Simulation summary

FeCo3Ni2 (No. 2) by HSE06 hybrid DFT (remark: doubtful: it includes the strain energy of another functional's geometry) -> formation energy from the elements -0.2 eV atom⁻¹
Zr2TaSiC4 (P3m1) by r2SCAN+rVV10 -> formation energy from the elements -0.2 eV atom⁻¹
Pd2Ag7 (P-31m) by HSE06 hybrid DFT (remark: doubtful: it includes the strain energy of another functional's geometry) -> formation energy from the elements -0.1 eV atom⁻¹
Hf2MnB2 (P4/mbm) by HSE06 hybrid DFT (remark: doubtful: it includes the strain energy of another functional's geometry) -> formation energy from the elements -0.4 eV atom⁻¹